Na2LiNpBr6 (R3, no. 146) was studied in r2SCAN+rVV10 shifted to the HSE06 gap, where its threshold energy for direct absorption of 1 per micrometer equals 4.91 eV, its computed absorption threshold measured from the band-gap energy equals 1.17 eV, its threshold energy for direct absorption of 10 per micrometer equals 5.05 eV, its α at 589 nm (direct transitions only) equals 0.00 per μm and its ideal solar conversion efficiency of a 0.5 micron thick PV cell without phonon-assisted absorption equals 0.1 %.

ordered K0.75Na0.25Br (Cmmm, no. 65) was studied in r2SCAN+rVV10 shifted to the HSE06 gap, where its threshold energy for direct absorption of 1 per micrometer equals 5.54 eV, its computed absorption threshold measured from the band-gap energy equals 0.01 eV, its threshold energy for direct absorption of 10 per micrometer equals 6.29 eV, its α at 589 nm (direct transitions only) equals 0.00 per μm and its ideal solar conversion efficiency of a 0.5 micron thick PV cell without phonon-assisted absorption equals 0.0 %.

Rb2S (Pnma) was studied in r2SCAN+rVV10 shifted to the HSE06 gap, where its threshold energy for direct absorption of 1 per micrometer equals 3.35 eV, its computed absorption threshold measured from the band-gap energy equals 0.23 eV, its threshold energy for direct absorption of 10 per micrometer equals 4.23 eV, its α at 589 nm (direct transitions only) equals 0.00 per μm and its ideal solar conversion efficiency of a 0.5 micron thick PV cell without phonon-assisted absorption equals 2.0 %.

Within r2SCAN+rVV10 shifted to the HSE06 gap, K3TmY2S6 (C2/m, no. 12) (remark: 4f levels left out) is found to have a threshold energy for direct absorption of 1 per micrometer of 4.03 eV, a computed absorption threshold measured from the band-gap energy of 0.75 eV, a threshold energy for direct absorption of 10 per micrometer of 4.09 eV, an α at 589 nm (direct transitions only) of 0.00 per μm and an ideal solar conversion efficiency of a 0.5 micron thick PV cell without phonon-assisted absorption of 0.0 %.